First-principles data

[SOGGA] Cu2Bi2O2SSe (P4mm) (remark: doubtful: it includes the strain energy of another functional's geometry): energy of formation = -0.74 eV per atom